Computed values

According to PET-MAD-S 1.6 (machine-learned potential), Cd5HgSSe5 (R3) has an E_form of -0.69 eV per atom.